Computed values

Within RPBE//rev-vdW-DF2, the reaction WH2* → WH* + H* on W(110) (remark: this method puts whole depositions too far uphill) is found to have a reaction energy for separately adsorbed reactants and products of 0.25 eV.

The reaction Ru(cymene)(chd) → Ru(cymene)* + chd (Ru(cymene)(chd) = (1,3-cyclohexadiene)(p-cymene)ruthenium) on amorphous Al2O3 with 7.2×10¹⁴ OH/cm² (surface cell area 1.11 nm²) was studied in optB88-vdW//r2SCAN+rVV10 (remark: not checked against measurements; one patch of a glass that a learned potential made; other bonds change too; the slab has a lower form), where its energy of the separated products relative to the separated reactants equals 2.22 eV.

Within r2SCAN + spin-orbit coupling + Boltzmann transport with a constant relaxation time, Tl3Lu (Pm-3m, no. 221) (r2SCAN-relaxed structure) (remark: the same calculation in r2SCAN missed its lab check on Hall coefficients for a constant mean free path) is found to have an ordinary low-field Hall coefficient RH at 295 K (negative for electrons) of -3.43 ×10⁻¹⁰ m³/C.

Within LAK on r2SCAN geometries, an In atom (neighbours O at 2.02, 2.15, 2.23 and 2.45 Å; nearest metal In at 3.21 Å; 1.73 Å from the defect) with the most spin in its sphere at an O vacancy (charge +1; the missing O was bonded to 2 In, 1 Ga and 1 Zn; nearest metals In at 1.7 Å, In at 1.9 Å, Ga at 2.2 Å, Zn at 3.0 Å and Ga at 3.4 Å) in amorphous In-Ga-Zn-O (In:Ga:Zn = 3:1:2) (remark: not checked against measurements; a learned potential made the glass; it may ionize in a larger cell; the isotropic part lacks core polarization; this form is never the stable one in HSE06) is found to have an isotropic part of the ¹¹⁵In hyperfine tensor of 3058 MHz, a ¹¹⁵In hyperfine interaction along the principal axis of weakest coupling of 2980 MHz, a ¹¹⁵In A-tensor principal value (middle by absolute value) of 2989 MHz and a principal value of A(¹¹⁵In) with the largest magnitude of 3205 MHz.

AlH2I* → AlH2* + I* on Al/Co-terminated CoAl(110) was studied in rev-vdW-DF2 (remark: this method missed its lab check; the saddle is mainly another motion than the bond's breaking), where its Ea from the adsorbed reactant equals 0.87 eV and its ETS − E(gas-phase reactant) equals -2.75 eV.

a free-standing (001) film of 6 cation layers cut from monoclinic (P21/c) HfO2 (with 1 × (O replaced by 2 F) on each face per 26 Å² cell) was studied in r2SCAN+rVV10 (remark: the same calculation in HSE06 missed its lab check; the k-mesh can miss a band edge), where its average bulk-referenced IP of the two surfaces equals 7.69 eV.

the In–W pair (neutral atoms, isolated) (lowest state found, head-on (180° c.m. scattering), c.m. energies) was studied in scalar-relativistic MP2 (remark: not checked against measurements), where its closest-approach distance at 300 eV equals 0.978 Å.

Within r2SCAN+rVV10, the reaction Al-O + H2O → Al-OH + H-O of one molecule with one Al-O bond in amorphous MgAl2O4 network (one reaction site chosen for a low transition state: 1.84 Å bond, attacked Al 5-fold coordinated by O, leaving O linked to 2 Al and 1 Mg, making angles of 94° and 141° with the bond) (remark: a learned potential made the glass; other bonds change too) is found to have a zero-point shift in the energy of the molecular precursor state at the bond (free gas and empty glass as reference) of 0.12 eV and a ZPE correction to the reaction energy (from the gas-phase molecule and pristine glass) of 0.11 eV.

The reaction MoF6 → MoF5* + F* (with one of the surface's OH pulled off it and onto the Mo, so that the unit has no bond to the surface) on amorphous MoO3 with 4.1 OH/nm² (model of the native oxide on Mo) (at a gas pressure of 10 Pa, in a 1.46 nm² simulation cell) was studied in transition-state theory on r2SCAN+rVV10 (remark: this method missed its lab check on sticking probabilities; a product has no bond to the surface, and might desorb; from a constrained structure, not a true saddle; one patch of a glass that a learned potential made; with estimated vibrations), where its log10 of the reverse rate constant in s⁻¹ at 250 °C equals 7.8.

Within harmonic transition-state theory on rev-vdW-DF2, the reaction CH3C(CH2)NCCHN(a) → CH2C(CH2)NCCHN(a) + H(a) on δ-Ni2Si(100), Ni termination, b < a < c axis convention (remark: this method missed its lab check on barriers) is found to have a lg(k_fwd/s⁻¹) at 200 °C of 6.0, a lg(k_fwd/s⁻¹) at 300 °C of 7.2, a lg(k_fwd/s⁻¹) at 400 °C of 8.0 and a log10 of the reverse rate coefficient in s⁻¹ per surface site at 300 °C, for unit coverages of the reacting species of 8.6.

Within HSE06 on r2SCAN+rVV10 geometries, untwisted double-layer WSe2 with staggered AbA BcB stacking order (biaxially strained by +2%, stacking written from the bottom layer up, anion sites capitalized) (remark: not checked against measurements) is found to have an absolute Γ-point VBM position (referenced to the vacuum above) of -5.319 eV, a layer 1 character of the valence-band maximum (bottom layer = 1) of 46 %, a layer 2 character of the valence-band maximum (bottom layer = 1) of 54 %, a conduction band minimum at K relative to the top vacuum level of -3.877 eV, a layer-resolved CBM weight (layer 1, numbered bottom to top) of 100 % and a layer-resolved CBM weight (layer 2, numbered bottom to top) of 0.00 %.

Within r2SCAN meta-GGA, NiTe (R-3m, no. 166) (r2SCAN-relaxed structure) (remark: without dispersion, so weakly bound layers or chains may lie too far apart) is found to have a product of bulk resistivity and electron mean free path for current along a, with constant mean free path of 10.2 ×10⁻¹⁶ Ω m², a c-axis ρ₀λ figure of merit in the constant-mean-free-path approximation of 15.7 ×10⁻¹⁶ Ω m² and a product of bulk resistivity and electron mean free path ρ0λ (constant λ, conductivity averaged over directions) of 11.6 ×10⁻¹⁶ Ω m².

gaseous GaH2(NiPr2) (name: (diisopropylamido)dihydridogallium) was studied in binary-encounter-Bethe (BEB) theory on Hartree-Fock orbitals with an ωB97M-V threshold (remark: not checked against measurements), where its maximum total ionisation cross section by electron impact equals 21.6 Å² and its position of the maximum in the electron ionisation cross-section equals 76 eV.

Within r2SCAN meta-GGA, the point defect W_i in zircon (ZrSiO4) (remark: the spin is unsure; a lower state may be missing) is found to have a number of unpaired electrons in the +6 charge state of 0.0, a number of unpaired electrons in the +5 charge state of 1, a number of unpaired electrons in the +2 charge state of 2, a number of unpaired electrons in the +1 charge state of 1, a number of unpaired electrons in the 0 charge state of 0.0 and a number of unpaired electrons in the -1 charge state of 1.

Within ωB97M-V//ωB97X-D3(BJ), the gas-phase dissociation SnH3Ph⁻ → SnH2Ph⁻ + H (remark: not checked against measurements; the ion is at best metastable) is found to have a 0 K dissociation energy of 0.88 eV.

When GaN (P63mc) is measured, the defect level above the valence band is 0.5 eV (for Cd, deep acceptor, approximate value, photoluminescence). When GaN (wurtzite, P63mc) is measured, the defect level above the valence band is 0.56 eV (for Cd, acceptor, Ga site). Within HISS, the point defect Cd_Ga in α-GaN (total spin moment of 1 μB in the 0 charge state and 0 μB in the -1 charge state) (remark: this method missed its lab check) is found to have a (-1/0) level relative to the valence band maximum of 0.75 eV and a (-1/0) level's depth below the conduction band minimum of 3.31 eV.

Within r2SCAN+rVV10//rev-vdW-DF2, the reaction SiCl2N(C(CH3)(NCH3))(CH3)* → SiClN(C(CH3)(NCH3))(CH3)* + Cl* on Sc/Si-terminated ScSi(010) (axes c < a < b) (remark: the same calculation in rev-vdW-DF2 missed its lab check) is found to have an Ea from the adsorbed reactant of 0.18 eV.

Within HSE06 on r2SCAN+rVV10 geometries, perovskite LaScO3 ((111) film at 0% biaxial strain, space group Pnma) (remark: not checked against measurements; functionals give different space groups) is found to have a calculated energy band gap of 5.82 eV.

CuHfSiAs (P4/nmm, no. 129) (r2SCAN-relaxed structure) was studied in r2SCAN + Boltzmann transport with a constant relaxation time (remark: this method missed its lab check on Hall coefficients for a constant mean free path; a component's sign depends on the scattering that is assumed; so anisotropic that a polycrystal's value can lie far from the mean), where its normal Hall coefficient at 295 K (low field along a, negative for n-type conduction) equals -3.90 ×10⁻¹⁰ m³/C, its ordinary Hall coefficient R0 in the low-field limit (T = 295 K, H ∥ c, negative for electrons) equals 4.17 ×10⁻¹⁰ m³/C and its low-field ordinary Hall constant at 295 K, averaged over field directions (positive if hole-like) equals -1.21 ×10⁻¹⁰ m³/C.

N on O's site in amorphous Ga-Zn oxide (Ga:Zn = 1:5) (at an O site originally bonded to Ga at 1.87 Å, Zn at 2.02 Å, Zn at 2.03 Å, Zn at 2.12 Å) was studied in r2SCAN meta-GGA (remark: a learned potential made the glass; not checked against measurements, and a related check on crystals missed; the RPA puts such levels lower in energy; one site in one model), where its (-1/+1) level's depth below the conduction band minimum equals 0.95 eV.

Within HSE06 hybrid DFT, the (In_Si + Si_i) complex in Si-I (Q = 0, S = 1/2, point group ~Cs) (remark: probably depends on the cell's size) is found to have a net unpaired spin on all indium atoms combined of 0.03 electrons and a net unpaired spin on all silicon atoms combined of 0.97 electrons.

interstitial Co in amorphous HfSiO4 (average of the lowest-energy sites of the cells) was studied in r2SCAN+rVV10 on r2SCAN geometries (remark: not checked against measurements; a learned potential made the glass), where its (+2/+3) level relative to the valence band maximum equals 0.26 eV, its (+1/+2) level relative to the valence band maximum equals 2.56 eV and its (-1/+1) level relative to the valence band maximum equals 3.66 eV.

Within scalar-relativistic MP2, the B–Cs pair (neutral atoms, isolated) (lowest electronic state found, relative to the separated-atom limit) (remark: not checked against measurements) is found to have an interaction energy at a separation of 2 Å of 1.008 eV, an interaction energy at a separation of 2.2 Å of 0.002 eV and an interaction energy at a separation of 2.4 Å of -0.542 eV.

Within HSE06 hybrid DFT, an O vacancy near the interface of amorphous Al2O3 on amorphous InGa3Zn2O8 (1.6 Å into the amorphous InGa3Zn2O8 from interface 2, at a site bonded to 1 Ga + 2 Zn) (remark: one site in one model) is found to have a net magnetic moment (spin only) in charge state +1 of 1 μB, a d_min(Zn–Zn) across the vacancy, q = +1 of 2.63 Å and a peak single-atom spin from Hirshfeld population analysis, on Zn, in the +1 charge state of 0.21 μB.